{"compound": "α-quartz SiO2", "space_group": "P3221", "system": "Zr on Si's site next to interstitial O, charge +2, spin 1, about C1 symmetry, nucleus: O with 1 Si at 1.62 Å and 1 Zr at 1.94 Å, 2.62 Å from the atom with the most spin", "method": "HSE06", "p-projected spin magnetization within the atom's PAW sphere [electrons]": 0.021}